Computed values

Calculations on rhombohedral NH4PbCl3 (space group R3) with r2SCAN yield a splitting of the top two valence bands of 1.31 eV.
Calculations on orthorhombic silver manganese indium telluride AgMnIn2Te4 (space group Fmm2) with r2SCAN+rVV10 yield a saturation magnetisation μ_0M_s of 0.20 T and an electron spin polarisation at ε_F of -22 %.
With r2SCAN, we obtain for VZn (space group Cmme) a density of states at the Fermi energy of 0.49 per eV per atom.
Calculations on Rb3Ac2PuTe6 (space group C2/m) with r2SCAN+rVV10 yield a 4p orbital population per Rb atom (occupied states) of 6.0, an occupied Rb 4p band centre relative to the VBM of -11.06 eV, a 6d orbital population per Ac atom (occupied states) of 1.8, a 5f orbital population per Ac atom (occupied states) of 0.4, an occupied Ac 5f band centre relative to the VBM of -2.31 eV and a 6d orbital population per Pu atom (occupied states) of 2.0.
With HSE06, we obtain for monoclinic SrYb(CN2)Br2 (space group Cm) a theoretical min. direct gap of 2.97 eV, a theoretical E_g (with SOC) of 2.30 eV and a theoretical min. direct gap (incl. SOC) of 2.35 eV.
Calculations on monoclinic LiTaO2F2 (space group P2_1/c) with r2SCAN yield a CBM effective mass of 6.20 m₀.
Calculations on Ti2IrAl (space group F-43m) with r2SCAN + spin-orbit coupling yield an Ir orbital moment for magnetization along the a axis of 0.040 Bohr magnetons.
With r2SCAN, we obtain for orthorhombic thallium yttrium neptunium oxide Tl2YNpO8 (space group Cmmm) a formation energy of -2.08 eV atom⁻¹.
With r2SCAN, we obtain for NdOs2 (space group P63/mmc) a Nd 5d partial density of states at the Fermi level per eV per Nd atom of 0.39 and an Os 5d partial density of states at the Fermi level per eV per Os atom of 1.16.
With r2SCAN, we obtain for tetragonal intermetallic La2NiRh3Sn4 (space group P-4m2) a real part of the dielectric constant at a wavelength of 633 nm of -1.2 and an imaginary relative permittivity (2nk) at 633 nm of 12.
Calculations on V2Mo6Cr (space group P-3m1) with r2SCAN yield a nearest-neighbour bond length d(V–Mo) of 2.64 Å, a nearest-neighbour spacing d(Mo–Mo) of 2.65 Å and a nearest-neighbour bond length d(Mo–Cr) of 2.66 Å.
Calculations on triclinic C16H14N2NiO5 (space group P-1) with r2SCAN+rVV10 yield a mean Bader atomic volume of nitrogen of 12.7 Å^3, a mean Bader atomic volume of hydrogen of 5.6 Å^3, a mean Bader atomic volume of nickel of 9.2 Å^3, a mean Bader atomic volume of carbon of 9.3 Å^3 and a mean Bader atomic volume of oxygen of 16.1 Å^3.
With r2SCAN, we obtain for monoclinic intermetallic Au6Zn2Ga (space group C2/m) a 5d orbital population per Au atom (occupied states) of 9.7, a centroid of the occupied Au 5d PDOS (E_F = 0) of -4.88 eV, a 3d orbital population per Zn atom (occupied states) of 10, a centroid of the occupied Zn 3d PDOS (E_F = 0) of -7.85 eV, a 4s orbital population per Ga atom (occupied states) of 1.5 and a centroid of the occupied Ga 4s PDOS (E_F = 0) of -7.00 eV.
With r2SCAN+rVV10, we obtain for triclinic C17H20F2N4O3S (space group P1) an E_above_hull of 305 meV atom⁻¹, a cohesive energy per atom of 4.69 eV atom⁻¹ and a density ρ of 1.60 g/cm3.
With r2SCAN+rVV10 shifted to the HSE06 gap, we obtain for monoclinic gold rhodium chloride AuRhCl4 (space group C2/c) a n (λ = 589 nm, E at 22° to c) of 2.22, an index of refraction along b at a wavelength of 589 nm of 2.22 and an index of refraction at 22° to the a-axis for a wavelength of 589 nm of 2.38.
With r2SCAN, we obtain for orthorhombic intermetallic TaNb2W2 (space group Cmcm) an elastic shear modulus of 56.9 GPa, a Young's modulus E of 158 GPa, a Poisson's ratio of 0.39, a density ρ of 14.3 g/cm3, a B of 230 GPa and a universal elastic anisotropy (A_U) of 0.50.
With r2SCAN, we obtain for Y3Ga11 (space group Immm) a mean Bader atomic volume of yttrium of 16.6 Å^3 and a mean Bader atomic volume of gallium of 19.5 Å^3.
With HSE06, we obtain for cubic rubidium calcium hydride RbCaH3 (space group Pm-3m) a theoretical VBM–CBM gap of 4.46 eV.
With r2SCAN+rVV10 shifted to the HSE06 gap, we obtain for Tl2GeBrCl3 (space group I4mm) a refractive index at 589 nm (E ⊥ c) of 2.81 and an index of refraction for c-polarized light (589 nm) of 2.44.
Calculations on orthorhombic potassium rhodium sulfide K2RhS2 (space group Immm) with r2SCAN yield a mean Bader atomic volume of potassium of 20.6 Å^3, a mean Bader atomic volume of rhodium of 22.1 Å^3 and a mean Bader atomic volume of sulfur of 28.6 Å^3.
Calculations on triclinic sodium osmium bromide NaOs2Br8 (space group P-1) with r2SCAN+rVV10 yield a cell volume per atom of 27.9 Å3/atom.
Calculations on triclinic potassium chromium tin chloride KCrSn2Cl8 (space group P-1) with r2SCAN+U+rVV10 yield a cell volume per atom of 26.4 Å3/atom.
Calculations on triclinic C7H11NO4S (space group P-1) with r2SCAN+rVV10 yield a mean Bader charge on carbon atoms of 0.01 e, a mean Bader charge on hydrogen atoms of 0.30 e, a mean Bader charge on oxygen atoms of -1.37 e, a mean Bader charge on nitrogen atoms of -1.22 e and a mean Bader charge on sulfur atoms of 3.41 e.
With r2SCAN, we obtain for K3EuSi3O8(OH)2 (space group Pnma) an elastic shear modulus of 27.4 GPa, a Young's modulus E of 69.6 GPa, a Poisson's ratio of 0.27, a density ρ of 3.21 g/cm3, a B of 47.8 GPa and a universal elastic anisotropy (A_U) of 0.62.
Calculations on rhombohedral scandium americium oxide ScAm3O6 (space group R-3) with r2SCAN yield an E_above_hull of 36 meV atom⁻¹, a cohesive energy per atom of 6.13 eV atom⁻¹, a density ρ of 9.41 g/cm3 and a SOC-corrected formation energy of -3.399 eV atom⁻¹.
Calculations on orthorhombic Rb2PtSeS (space group Imm2) with r2SCAN+rVV10 yield an elastic shear modulus of 19.2 GPa, a Young's modulus E of 49.2 GPa, a Poisson's ratio of 0.28, a density ρ of 5.82 g/cm3, a B of 35.9 GPa and a universal elastic anisotropy (A_U) of 1.6.
Calculations on TmSb (space group Fm-3m) with r2SCAN+rVV10 yield an elastic shear modulus of 44.8 GPa, a Young's modulus E of 111 GPa, a Poisson's ratio of 0.24, a density ρ of 8.58 g/cm3, a B of 69.7 GPa and a universal elastic anisotropy (A_U) of 1.1.
With r2SCAN+rVV10 shifted to the HSE06 gap, we obtain for monoclinic C4H5AgN2 (space group P2_1/c) an index of refraction at 14° to the a-axis for a wavelength of 589 nm of 1.78, an index of refraction along b at a wavelength of 589 nm of 1.91 and a n (λ = 589 nm, E at 18° to c) of 1.98.
Calculations on CuZnRhO4 (space group Imma) with r2SCAN yield a formation energy of -1.07 eV atom⁻¹.
With r2SCAN, we obtain for orthorhombic Ti3NiIr2ZnAl2 (space group Amm2) a cell volume per atom of 14.6 Å3/atom.
Calculations on hexagonal gold hafnium nitride AuHf4N3 (space group P6_3/mmc) with r2SCAN yield a density of states at the Fermi energy of 0.29 per eV per atom.
With r2SCAN+rVV10 shifted to the HSE06 gap, we obtain for orthorhombic rubidium silver titanium selenide Rb2Ag2TiSe4 (space group C222) an a-axis refractive index at 589 nm of 2.59, an index of refraction along b at a wavelength of 589 nm of 2.56 and an index of refraction for c-polarized light (589 nm) of 2.56.